First-principles data

| Crystal | Case | Method | Remark | Relaxation energy (charge +2, from the geometry of charge +1) [eV] | Huang Rhys factor (charge +2, from the geometry of charge +1) |
|---|---|---|---|---|---|
| monoclinic HfO$_2$ | substitutional cobalt on the hafnium site ($\mathrm{Co_{Hf}}$), net spin 3 μB at charge +2 and 2 μB at charge +1, in a metastable form at charge +2 | DFT-HSE06 | the same atoms are lower as another defect; the spin is unsure; from an extrapolated curve; such values missed their lab check | 0.95 | 30 |